Calculated properties

compound, space group, system, functional, net magnetization [Bohr magnetons per atom]
Ti5Ga3, I4/mcm, "(101) surface, 8.9 Å film", r2SCAN meta-GGA, 0.51
ZnVO3, P-1, "(001) surface plane, 15.0 Å film", HSE06 hybrid DFT, 0.20
Rh4Pt5, -, "(110) surface slab, about 12 Å thick ({100} on the underlying cubic axes), with Ni for the outermost Pt", DFT-LDA, 0.29
K2RuCl4Br2, I4/mmm, -, r2SCAN+D3(BJ)-ATM, 0.22